Within HSE06+D3(BJ), W2Mo2S7Te [Pm] is found to have a calculated width of the largest electronic gap close to E$_{F}$ of 1.182 eV and a calculated gap between the highest occupied and lowest unoccupied levels of 1.182 eV.